Computed values

At the r2SCAN+rVV10 level, MgAl2S4 (magnesium thioaluminate) (R-3m) shows an effective mass of conduction electrons within the a–b plane of 0.36 m_0 and an electron effective mass along [001] of 1.7 m_0.

At the r2SCAN + SOC level, Mn3Cr (P4/mmm) shows a MAE density of -0.11 MJ/m³, a magnetic anisotropy energy (MAE) of -0.010 meV per magnetic atom and a spin part of the magnetisation of 0.10 T.

At the r²SCAN level, Sr2CuPtO6 (P21/c) shows a saturation magnetisation μ_0M_s of 0.29 T and a P(EF) of -99 %.

At the r²SCAN level, CoFe2Hf3 (P4/mmm) shows an average Bader charge of Hf of 1.30 e, an average Bader charge of Fe of -1.31 e and an average Bader charge of Co of -1.28 e.

According to r²SCAN, AgPt4 (I4/mmm) has a plasma frequency ωp of 5.93 eV, an rms band velocity at the Fermi level of 4.27 ×10⁵ m/s, a ρ0 × λ of 7.42 ×10⁻¹⁶ Ω m², a minimum unscreened plasma frequency of 4.65 eV, a maximum plasma energy ħω_p of 6.47 eV and a product of resistivity and electron mean free path along the most favourable axis of 6.13 ×10⁻¹⁶ Ω m².

At the r²SCAN level, GaCu3Y4 (Pmm2) shows a theoretical energy band gap of 0.00 eV.

According to r²SCAN, ScMgZrPd (P4mm) has a DOS at the Fermi level of 0.94 per eV per atom.

At the r²SCAN level, La(SO4)Br (C2/m) shows a S quadrupolar coupling magnitude of 3.23 MHz, a highest nuclear quadrupole resonance frequency of sulfur of 1.83 MHz, a Vzz(Br) of 8.73 ×10²¹ V/m², an EFG asymmetry (Br) of 0.10, a Br quadrupolar coupling magnitude of 65.1 MHz and a highest nuclear quadrupole resonance frequency of bromine of 32.6 MHz.

According to r²SCAN, Ca2Zn(PO4)2·2H2O (P-1) has a Zn quadrupolar coupling magnitude of 16.8 MHz, a highest nuclear quadrupole resonance frequency of zinc of 4.93 MHz, a Vzz(P) of -2.02 ×10²¹ V/m² and an EFG asymmetry (P) of 0.41.

At the r2SCAN+rVV10 level, HfNF (Pmmn) shows a 5d-projected electron count per Hf site in the occupied bands of 1.8, a band center ε_5d − E_VBM of occupied Hf states of -4.30 eV, a 2p-projected electron count per N site in the occupied bands of 4.2, a band center ε_2p − E_VBM of occupied N states of -2.99 eV, a 2p-projected electron count per F site in the occupied bands of 5.6 and a band center ε_2p − E_VBM of occupied F states of -6.25 eV.

At the r²SCAN level, FeSi2 (iron disilicide) (C2/m) shows an average interband ε₂ between 800 and 2500 nm of 4.0.

At the r2SCAN+rVV10 level, U(HPO3)2 (uranium(IV) phosphite) (P-3m1) shows a net magnetization of 0.00 μB per atom.

At the r²SCAN level, Ga7Mn5Zr (Imm2) shows a theoretical energy band gap of 0.00 eV.

According to HSE, vacancy-ordered double perovskite NbCs2Cl6 has a theoretical minimum direct band gap of 1.70 eV.

According to r²SCAN, HfMg4Sc5 (P4/mmm) has a scandium 3d density of states at the Fermi energy per eV per scandium atom of 1.16 and a hafnium 5d density of states at the Fermi energy per eV per hafnium atom of 0.83.

According to r2SCAN+rVV10, LiNO3·3H2O (Cmcm) has a theoretical energy band gap of 3.94 eV.

According to HSE, CoNiLi2F6 (R3) has a theoretical energy band gap of 5.18 eV.

At the r²SCAN level, AlPdSr2O6 (I4/m) shows a plasma frequency ωp of 1.95 eV, an rms band velocity at the Fermi level of 1.90 ×10⁵ m/s, a ρ0 × λ of 25.8 ×10⁻¹⁶ Ω m², a minimum unscreened plasma frequency of 1.85 eV, a maximum plasma energy ħω_p of 2.12 eV and a product of resistivity and electron mean free path along the most favourable axis of 21.9 ×10⁻¹⁶ Ω m².

According to HSE, BiAcCs2Se4 (P2/m) has a theoretical energy band gap of 2.26 eV.

At the r²SCAN level, RhCoFe6 (P4/mmm) shows a Vzz(Co) of 0.00 ×10²¹ V/m², a Vzz(Rh) of 0.16 ×10²¹ V/m² and an EFG asymmetry (Rh) of 0.00.

According to r²SCAN, CrHo2O6 (C2/c) (remark: 4f levels left out) has an energy above the ground-state hull of 35 meV/atom and a density of 7.35 g/cm^3.

At the r²SCAN level, Si(CN2)2 (silicon dicarbodiimide) (Pn-3m) shows a C–N nearest-neighbor distance of 1.20 Å and a Si–N nearest-neighbor distance of 1.68 Å.

According to r2SCAN+rVV10, Ta4CTe8 (Pbam) has a 5d-projected electron count per Ta site in the occupied bands of 4.0, a centroid of the occupied Ta 5d PDOS (EF = 0) of -3.26 eV, a 2p-projected electron count per C site in the occupied bands of 3.3, a centroid of the occupied C 2p PDOS (EF = 0) of -5.04 eV, a 5s-projected electron count per Te site in the occupied bands of 1.8 and a centroid of the occupied Te 5s PDOS (EF = 0) of -11.61 eV.

At the r²SCAN level, AgMo2Hf3 (P4/mmm) shows a Vzz(Mo) of 6.77 ×10²¹ V/m², an EFG asymmetry (Mo) of 0.00, a Mo quadrupolar coupling magnitude of 3.60 MHz, a highest nuclear quadrupole resonance frequency of molybdenum of 1.08 MHz, a Vzz(Ag) of -10.5 ×10²¹ V/m² and an EFG asymmetry (Ag) of 0.00.

According to r2SCAN+U, VLi2Cl4 (Cmmm) has a compression modulus of 27 GPa.

According to r²SCAN, SnCuNb2 (P4/mmm) has a DOS at the Fermi level of 0.42 per eV per atom.

At the r²SCAN level, BaNa2Si2O6 (P21) shows a mean atoms-in-molecules (AIM) basin volume for Na of 8.7 Å^3, a mean atoms-in-molecules (AIM) basin volume for Ba of 25.2 Å^3, a mean atoms-in-molecules (AIM) basin volume for Si of 2.8 Å^3 and a mean atoms-in-molecules (AIM) basin volume for O of 17.7 Å^3.

According to r2SCAN+rVV10, C8H10CuNS (R3) has a 2p-projected electron count per C site in the occupied bands of 2.8, a band center ε_2p − E_VBM of occupied C states of -6.12 eV, a 3p-projected electron count per S site in the occupied bands of 4.5 and a band center ε_3p − E_VBM of occupied S states of -3.59 eV.

At the r²SCAN level, Co10CrTi4Ge5 (R-3m) shows a magnetic moment on the chromium atom of 2.44 μB.

According to r2SCAN + SOC, Ir2VGa (P4/mmm) has a μ_orb of Ir (spins ∥ [1 −1 0]) of 0.010 μB, a μ_orb of V (spins ∥ [1 −1 0]) of 0.018 μB, a μ_orb of Ir (spins ∥ [110]) of 0.007 μB and a μ_orb of V (spins ∥ [110]) of 0.022 μB.

According to r2SCAN+rVV10, DyBa2TlS5 (Cmc21) has an energy offset between the first and second valence bands of 0.00 eV.

According to r2SCAN+rVV10, VSnKTe4 (Pm) has a mean atomic volume of 34.3 A^3/atom.